Calculated properties

With B3LYP-D4/C-PCM, we obtain for the first intermediate in the aqueous cleavage of the Ge-O bond of GeH2(SiH3)-OH (a cluster model of SiGe) by F⁻ (3 further explicit waters, etchant at 1 mol/L, associative path; at this point: adduct) a germanium–oxygen separation along the bond to the leaving group of 1.948 angstrom, an interatomic distance between Ge and F in the new bond of 2.203 angstrom and an angle between the newly formed bond and the leaving-group bond of 175 deg.
Calculations on TS2 (GeF$_{3}$-OGe(OH)$_{3}$ + HF, Ge–O cleavage, GeO$_{2}$ cluster model, aq.) (3 further explicit waters, etchant at 1 mol/L, associative path; at this point: Ge-O forms) with B3LYP-D4/C-PCM yield a germanium–oxygen separation along the bond to the leaving group of 1.788 angstrom, an absolute value of the imaginary frequency of 67 1/cm, a length of the forming Ge–O bond of 2.917 angstrom and a forming bond–leaving group bond angle of 74 deg.
With B3LYP-D4/C-PCM, we obtain for the fifth transition state in the aqueous cleavage of the Ge-O bond of GeF3-OSiH3 (a cluster model of SiGe's oxide) by HCl (3 further explicit waters, etchant at 1 mol/L, its parts already together, associative path; at this point: Ge-O breaks) a germanium–oxygen separation along the bond to the leaving group of 2.984 angstrom and an absolute value of the imaginary frequency of 48 1/cm.
Calculations on the fifth transition state in the aqueous cleavage of the Ge-O bond of GeCl3-OGeH3 (a cluster model of GeO2) by H2O2 (keeping its O-O bond) (3 further explicit waters, etchant at 1 mol/L, associative path; at this point: H transfer) with B3LYP-D4/C-PCM yield a germanium–oxygen separation along the bond to the leaving group of 2.012 angstrom and an absolute value of the imaginary frequency of 395 1/cm.
With ωB97X-D3(BJ), we obtain for gaseous GeOI⁻ (singlet, anion of: iodooxogermanium) a germanium–oxygen distance of 1.653 angstrom, a germanium–iodine distance of 2.836 angstrom and an I–Ge–O angle of 107 deg.
With B3LYP-D4/C-PCM, we obtain for the first intermediate in Ge–O bond rupture by aqueous HF$_{2}$⁻ attack on a GeCl$_{3}$–OGeH$_{3}$ cluster representing GeO$_{2}$ (3 further explicit waters, etchant at 1 mol/L, associative path; at this point: adduct) a germanium–oxygen separation along the bond to the leaving group of 1.784 angstrom, an interatomic distance between Ge and F in the new bond of 1.888 angstrom and an angle between the newly formed bond and the leaving-group bond of 90 deg.
Calculations on the first transition state of Ge-O bond breaking in the wet etching of GeO$_{2}$ by aqueous H$_{2}$PO$_{4}$⁻ (cluster model Ge(OH)$_{3}$-OGe(OH)$_{3}$) (3 further explicit waters, etchant at 1 mol/L, associative path; at this point: Ge-O forms) with B3LYP-D4/C-PCM yield a germanium–oxygen separation along the bond to the leaving group of 1.783 angstrom, an absolute value of the imaginary frequency of 87 1/cm, a length of the forming Ge–O bond of 2.360 angstrom and a forming bond–leaving group bond angle of 87 deg.
With B3LYP-D4/C-PCM, we obtain for the third intermediate in the aqueous cleavage of the Ge-O bond of Ge(OH)2F-OGe(OH)3 (a cluster model of GeO2) by acid hydrolysis with H3O⁺ (3 further explicit waters, etchant at 1 mol/L, associative path; at this point: adduct) a germanium–oxygen separation along the bond to the leaving group of 2.027 angstrom.
Calculations on the fifth transition state in the aqueous cleavage of the Ge-O bond of Ge(OH)F2-OGe(OH)3 (a cluster model of GeO2) by HF (3 further explicit waters, etchant at 1 mol/L, associative path; at this point: Ge-O breaks) with B3LYP-D4/C-PCM yield a germanium–oxygen separation along the bond to the leaving group of 2.727 angstrom and an absolute value of the imaginary frequency of 46 1/cm.
With B3LYP-D4/C-PCM, we obtain for the second transition state in the aqueous cleavage of the Ge-O bond of Ge(OH)3-OSiH3 (a cluster model of SiGe's oxide) by F⁻ (3 further explicit waters, etchant at 1 mol/L, associative path; at this point: Ge-O breaks) a germanium–oxygen separation along the bond to the leaving group of 2.774 angstrom and an absolute value of the imaginary frequency of 89 1/cm.
With B3LYP-D4/C-PCM, we obtain for the first transition state in the aqueous cleavage of the Ge-O bond of GeH2(GeH3)-OH (a cluster model of germanium) by HF with H3O⁺ (3 further explicit waters, etchant at 1 mol/L, its parts already together, associative path; at this point: Ge-F forms and H transfer) a germanium–oxygen separation along the bond to the leaving group of 2.031 angstrom, an absolute value of the imaginary frequency of 150 1/cm, a length of the forming Ge–F bond of 2.293 angstrom and a forming bond–leaving group bond angle of 173 deg.
Calculations on the second transition state in the aqueous cleavage of the Ge-O bond of GeCl(OH)2-OGeH3 (a cluster model of GeO2) by H2O2 (keeping its O-O bond) (3 further explicit waters, etchant at 1 mol/L, associative path; at this point: H transfer) with B3LYP-D4/C-PCM yield a germanium–oxygen separation along the bond to the leaving group of 1.910 angstrom and an absolute value of the imaginary frequency of 477 1/cm.
With B3LYP-D4/C-PCM, we obtain for the second intermediate in the aqueous cleavage of the Ge-O bond of Ge(OH)3-OGe(OH)3 (a cluster model of GeO2) by NH2OH (by its O) (3 further explicit waters, etchant at 1 mol/L, associative path; at this point: adduct) a germanium–oxygen separation along the bond to the leaving group of 2.072 angstrom.
With B3LYP-D4/C-PCM, we obtain for the intermediate in the aqueous cleavage of the Ge-O bond of GeH2(GeH3)-OH (a cluster model of germanium) by H2O2 (keeping its O-O bond) (3 further explicit waters, etchant at 1 mol/L, associative path; at this point: adduct) a germanium–oxygen separation along the bond to the leaving group of 1.998 angstrom.
Calculations on the second intermediate in the aqueous cleavage of the Ge-O bond of Ge(OH)3-OSi(OH)3 (a cluster model of SiGe's oxide) by HCl (3 further explicit waters, etchant at 1 mol/L, its parts already together, associative path; at this point: adduct) with B3LYP-D4/C-PCM yield a germanium–oxygen separation along the bond to the leaving group of 2.002 angstrom, an interatomic distance between Ge and Cl in the new bond of 2.324 angstrom and an angle between the newly formed bond and the leaving-group bond of 180 deg.
With B3LYP-D4/C-PCM, we obtain for the third intermediate in the aqueous cleavage of the Ge-O bond of GeF3-OSiH3 (a cluster model of SiGe's oxide) by H3PO4 (3 further explicit waters, etchant at 1 mol/L, associative path; at this point: adduct) a germanium–oxygen separation along the bond to the leaving group of 1.953 angstrom.